Computed values

According to r2SCAN, a F interstitial neighboring a substitutional B dopant in Ge (at the measured lattice, charge 0, Cs symmetry, atom: the defect's F, with 1 B and 1 Ge as neighbours) has a bond angle B-F-Ge of 166 degrees.